r2SCAN+rVV10 run on Ti5Te4(100)/calcium carbonate (10-11) stack (remark: this method failed a lab check: work of separation) finished: ideal work of separation = 0.322 J/m2
r2SCAN run on Y3Rh2Si3 [Cmcm] finished: formation energy = -1.06 eV per atom
r2SCAN+rVV10 run on YCuS2(001)/magnesium pyrovanadate (001) stack finished: ideal work of separation = 0.372 J/m2, shortest interatomic distance across the interface = 1.99 Å, dipole potential step across the interface = 0.279 eV
r2SCAN+rVV10 run on tin(101)/copper(100) stack, lattice match 3 finished: ideal work of separation = 2.07 J/m2, shortest interatomic distance across the interface = 2.61 Å, junction contact potential = -0.139 eV
r2SCAN+rVV10 run on Bi4Se3(0001)/chromium(111) stack finished: ideal work of separation = 1.97 J/m2, shortest interatomic distance across the interface = 2.77 Å, junction contact potential = 0.424 eV
r2SCAN+rVV10 run on monoclinic alumina(100)/lanthanum yttrium oxide (100) stack finished: ideal work of separation = 1.28 J/m2, shortest interatomic distance across the interface = 1.85 Å, dipole potential step across the interface = 0.936 eV
r2SCAN+rVV10 run on barium orthoplumbate (001)/barium stannate (110) stack, lattice match 2 finished: ideal work of separation = 0.705 J/m2, shortest interatomic distance across the interface = 2.60 Å, dipole potential step across the interface = -1.33 eV
r2SCAN+rVV10 run on lithium cyanamide (101)/calcium chromate (101) stack finished: ideal work of separation = 0.691 J/m2, shortest interatomic distance across the interface = 2.00 Å, dipole potential step across the interface = 0.915 eV
r2SCAN+rVV10 run on copper(110)/triclinic HZO(001) [baddeleyite (001)] stack, lattice match 2 (remark: this method failed a lab check: work of separation) finished: ideal work of separation = 1.24 J/m2
r2SCAN+rVV10 run on nickel germanide (011)/InGaN2(110) [wurtzite (10-10)] stack (remark: this method failed a lab check: work of separation) finished: ideal work of separation = 2.21 J/m2
r2SCAN+rVV10 run on magnesium ditelluride (100)/lead telluride (100) stack finished: ideal work of separation = 0.335 J/m2, shortest interatomic distance across the interface = 3.28 Å, dipole potential step across the interface = 0.145 eV
r2SCAN+rVV10 with HSE06 band edges run on titanium aluminide (001) contact to SrCuAs(10-10) (remark: this method failed a lab check: a barrier's change between two metals on one substrate) finished: Schottky barrier height for electrons = 0.642 eV, Schottky barrier height for holes = -0.118 eV
r2SCAN+rVV10 run on bilayer with CaFI on top of platinum dioxide finished: E_bind = 12.9 meV/Å^2, interlayer distance d = 3.17 Å, interlayer dipole step = -0.145 eV
r2SCAN+rVV10 run on Mn2Au(001)/MgAl2Se4(0001) stack (remark: this method failed a lab check: work of separation) finished: ideal work of separation = 0.390 J/m2
r2SCAN run on YScO3 [Pnma] finished: magnetic moment = 0.00 μ_B/atom
r2SCAN+rVV10 run on Pca21 HfO2(100) on I4/mmm Ba4Sb2O(001) finished: ideal work of separation = 0.933 J/m2, shortest interatomic distance across the interface = 2.70 Å, dipole potential step across the interface = 1.38 eV